Within G0W0 with the Bethe-Salpeter equation (from r2SCAN), monoclinic TaInCl6 (C2/c) is found to have an energy of the lowest direct exciton by G0W0 and the Bethe-Salpeter equation of 3.41 eV and a calculated binding energy of the exciton that the optical gap counts of 0.71 eV.
KVO3 (P21) was studied in G0W0 with the Bethe-Salpeter equation (from r2SCAN), where its energy of the lowest direct exciton by G0W0 and the Bethe-Salpeter equation equals 3.36 eV and its calculated binding energy of the exciton that the optical gap counts equals 1.99 eV.
Within G0W0 with the Bethe-Salpeter equation (from r2SCAN), cubic TaLi3S4 (P-43m) is found to have an energy of the lowest direct exciton by G0W0 and the Bethe-Salpeter equation of 3.82 eV and a calculated binding energy of the exciton that the optical gap counts of 1.98 eV.
triclinic Lu2NbO6H (P-1) was studied in G0W0 with the Bethe-Salpeter equation (from r2SCAN), where its energy of the lowest direct exciton by G0W0 and the Bethe-Salpeter equation equals 4.61 eV and its calculated binding energy of the exciton that the optical gap counts equals 1.02 eV.